Calculated properties

crystal  space group  functional  V/N [Å³ per atom]
CdHgSSe  #156  PET-OMat-S (machine-learned potential)  28.4